First-principles data

crystal & theory & remark & result \\
\hline
Mo₃B₂(100)/ThS₂(100) & r2SCAN+rVV10 & - & shortest interfacial contact distance 2.04 angstrom; dipole-induced potential shift at the interface -1.42 eV \\
Bi(0001) bonded to YF₃(010) & r2SCAN+rVV10 & this method failed a lab check: a work of adhesion's change between two substrates & interfacial cleavage energy 0.210 J m⁻²; min(W_sep, 2γ_metal) 0.207 J m⁻²; equilibrium wetting angle θeq 110 degrees \\
MnO(100)/Rh₂S₃(100) & r2SCAN+rVV10 & - & work of separation (WoS) 0.941 J m⁻²; shortest interfacial contact distance 2.50 angstrom; dipole-induced potential shift at the interface -1.30 eV \\
GeH/MgAl₂Se₄ heterobilayer & r2SCAN+rVV10 with HSE06 band edges & - & conduction band offset Ec(top layer) − Ec(bottom layer) 0.0809 eV \\
tetragonal BaTiO₃(110)/CaF₂(110) & r2SCAN+rVV10 & - & work of separation (WoS) 1.14 J m⁻²; shortest interfacial contact distance 2.24 angstrom; dipole-induced potential shift at the interface 1.42 eV \\
Ir(110)/Te(101̄0) & r2SCAN+rVV10 & - & shortest interfacial contact distance 2.55 angstrom; dipole-induced potential shift at the interface 0.359 eV \\
I4/mmm Bi2O2Te(101) on P-3m1 La2O3(0001), fit 2 & r2SCAN+rVV10 & - & work of separation (WoS) 0.567 J m⁻²; shortest interfacial contact distance 2.12 angstrom; dipole-induced potential shift at the interface -0.534 eV \\
interface of Ga0.8125Al0.1875N with In0.25Al0.125Ga0.625N on a (0001) Ga0.8125Al0.1875N substrate & HSE06 + SOC & - & conduction band offset Ec(second layer) − Ec(first layer) -0.773 eV; calculated bandgap of the first layer 3.60 eV; calculated bandgap of the second layer 2.44 eV \\
AgGaTe₂(101) with an Ag(111) overlayer & r2SCAN+rVV10 with HSE06 band edges & this method failed a lab check: a barrier's change between two metals on one substrate & barrier height ΦBn 0.499 eV; barrier height ΦBp 0.560 eV \\
PbZrO₃(001)/ZnGa₂Te₄(001), fit 2 & r2SCAN+rVV10 & - & work of separation (WoS) 1.00 J m⁻²; shortest interfacial contact distance 1.79 angstrom; dipole-induced potential shift at the interface -0.865 eV \\
SiGe(110)/HoAuSn(110) heterojunction, fit 2 & r2SCAN+rVV10 with HSE06 band edges & 4f levels left out & valence band offset Ev(film) − Ev(substrate) -0.595 eV; conduction band offset Ec(film) − Ec(substrate) 0.373 eV \\
GaS/In2Se3-tet heterobilayer & r2SCAN+rVV10 with HSE06 band edges & this method failed a lab check: barrier for holes & valence band offset Ev(bottom layer) − Ev(top layer) 1.34 eV \\
PdHg(101)/HfO₂(010) (Pbca) & r2SCAN+rVV10 & this method failed a lab check: work of separation & work of separation (WoS) 0.871 J m⁻² \\
Pm-3m ThRh3(110) on Pm-3m TlBr(110) & r2SCAN+rVV10 with HSE06 band edges & this method failed a lab check: a barrier's change between two metals on one substrate & barrier height ΦBn 0.224 eV; barrier height ΦBp 1.63 eV \\
amorphous SiO₂/HfO₂ gate stack with 50% Ho–50% Mo oxide dipole layer & r2SCAN & a learned potential made the glass & added stack thickness Δt 3.47 angstrom; (E − E_crystalline oxide) per cation -0.233 eV \\
Mg0.25Zn0.75O/Mg0.25Cd0.0625Zn0.6875O on GaN(10−10) & HSE06 + SOC & this method failed a lab check: barrier for holes & valence band offset Ev(first layer) − Ev(second layer) -0.0123 eV \\